Simulation summary

* Rb<sub>2</sub>AgF<sub>5</sub> (No. 123): r²SCAN+rVV10 density of states N(E) averaged over approximately E<sub>F</sub> ± 0.2 eV 0.631 states/eV per atom
* Ta<sub>6</sub>Te<sub>3</sub>S (No. 38): optB86b-vdW (remark: doubtful) density of states N(E) averaged over approximately E<sub>F</sub> ± 0.2 eV 0.610 states/eV per atom
* TiNbIn (No. 107): r2SCAN density of states N(E) averaged over approximately E<sub>F</sub> ± 0.2 eV 1.120 states/eV per atom, Fermi-surface average of v<sub>F</sub> 2.496 10⁵ m/s, Drude plasma energy ħω_p averaged over directions 3.586 eV, ab-plane unscreened plasma frequency 4.006 eV, c-axis Drude plasma frequency 2.544 eV, product of resistivity and electron mean free path, averaged over directions 11.31 10⁻¹⁶ Ω m²
* LaInC (P4/nmm), on the lattice of LaInO: r²SCAN+rVV10 (remark: doubtful) density of states N(E) averaged over approximately E<sub>F</sub> ± 0.2 eV 0.785 states/eV per atom
* AuGeTe<sub>4</sub> (No. 12): BEEF-vdW density of states N(E) averaged over approximately E<sub>F</sub> ± 0.2 eV 0.536 states/eV per atom
* Nb<sub>2</sub>Ti<sub>3</sub>Ir (No. 166): LDA density of states N(E) averaged over approximately E<sub>F</sub> ± 0.2 eV 1.006 states/eV per atom
* dicalcium cuprate (Ca<sub>2</sub>CuO<sub>3</sub>) (No. 71): TPSS density of states N(E) averaged over approximately E<sub>F</sub> ± 0.2 eV 0.118 states/eV per atom
* LaTi<sub>2</sub>Si<sub>4</sub> (No. 139), lattice fixed to that of LaTi<sub>2</sub>Ga<sub>4</sub>: PBEsol density of states N(E) averaged over approximately E<sub>F</sub> ± 0.2 eV 0.529 states/eV per atom
* Ba<sub>2</sub>Hg (No. 139): PBEsol density of states N(E) averaged over approximately E<sub>F</sub> ± 0.2 eV 0.974 states/eV per atom, Fermi-surface average of v<sub>F</sub> 4.295 10⁵ m/s
* Ba2O (P4/nmm): PBEsol density of states N(E) averaged over approximately E<sub>F</sub> ± 0.2 eV 0.683 states/eV per atom
* TaAg<sub>2</sub> (No. 63): PBEsol density of states N(E) averaged over approximately E<sub>F</sub> ± 0.2 eV 0.627 states/eV per atom, Voigt–Reuss–Hill shear modulus 51.60 GPa, Young's modulus E in the Hill approximation 139.9 GPa, Drude plasma energy ħω_p averaged over directions 3.570 eV, product of resistivity and electron mean free path, averaged over directions 15.70 10⁻¹⁶ Ω m², VRH Poisson's ratio 0.356
* TiPd2In (Fm-3m): optB88-vdW density of states N(E) averaged over approximately E<sub>F</sub> ± 0.2 eV 0.892 states/eV per atom, Fermi-surface average of v<sub>F</sub> 2.965 10⁵ m/s
* Ga<sub>2</sub>NSb (No. 26), under an applied pressure of 8 GPa: r2SCAN density of states N(E) averaged over approximately E<sub>F</sub> ± 0.2 eV 0.162 states/eV per atom
* SrAu<sub>4</sub>In (No. 216): HISS+SOC density of states N(E) averaged over approximately E<sub>F</sub> ± 0.2 eV 0.476 states/eV per atom
* HfTa3Rh4 (Cm): vdW-DF3-opt2 density of states N(E) averaged over approximately E<sub>F</sub> ± 0.2 eV 0.778 states/eV per atom
* W<sub>2</sub>NbC<sub>2</sub>Si (No. 38): r²SCAN+SOC density of states N(E) averaged over approximately E<sub>F</sub> ± 0.2 eV 0.396 states/eV per atom
* Sc<sub>3</sub>CuAl<sub>3</sub>Ge<sub>2</sub> (No. 189): LAK (remark: doubtful) density of states N(E) averaged over approximately E<sub>F</sub> ± 0.2 eV 0.465 states/eV per atom
* BaPtSb<sub>2</sub> (No. 10), lattice fixed to that of BaPtAs<sub>2</sub>: BEEF-vdW density of states N(E) averaged over approximately E<sub>F</sub> ± 0.2 eV 0.169 states/eV per atom, Fermi-surface average of v<sub>F</sub> 6.662 10⁵ m/s
* BaMoBiO6 (P312): HSE06 density of states N(E) averaged over approximately E<sub>F</sub> ± 0.2 eV 0.219 states/eV per atom
* ScTiV2P2 (I4mm), on the lattice of ScZrV2P2: PBEsol density of states N(E) averaged over approximately E<sub>F</sub> ± 0.2 eV 0.420 states/eV per atom
* TiIr<sub>2</sub>In (No. 139): LDA density of states N(E) averaged over approximately E<sub>F</sub> ± 0.2 eV 0.289 states/eV per atom, Fermi-surface average of v<sub>F</sub> 6.948 10⁵ m/s
* CdSiN<sub>2</sub> (No. 166), lattice fixed to that of CdCN<sub>2</sub>: PBEsol density of states N(E) averaged over approximately E<sub>F</sub> ± 0.2 eV 0.171 states/eV per atom, Fermi-surface average of v<sub>F</sub> 3.133 10⁵ m/s
* TiPtCuZn (I-4m2): r2SCAN density of states N(E) averaged over approximately E<sub>F</sub> ± 0.2 eV 0.702 states/eV per atom, Fermi-surface average of v<sub>F</sub> 3.394 10⁵ m/s, Drude plasma energy ħω_p averaged over directions 4.057 eV, c-axis Drude plasma frequency 4.030 eV, product of resistivity and electron mean free path, averaged over directions 11.00 10⁻¹⁶ Ω m², ρλ perpendicular to the c-axis 10.92 10⁻¹⁶ Ω m²
* HfAu2 (I4/mmm): r²SCAN+rVV10 density of states N(E) averaged over approximately E<sub>F</sub> ± 0.2 eV 0.478 states/eV per atom, Fermi-surface average of v<sub>F</sub> 3.258 10⁵ m/s